Calculated properties

* O vacancy near the Si(001)/SiO2 boundary (model no. 3), interface 1, depth 2.7 Å into a-SiO2, 2 silicon neighbors: r²SCAN (remark: one site in one model; shallow levels aren't counted) equilibrium charge state for any Fermi level position in the Si gap 0.00 e